Computed values

Sr₂YFe₃O₉ in #164 | hybrid DFT (HSE06) | computed electronic band gap: 0.00 eV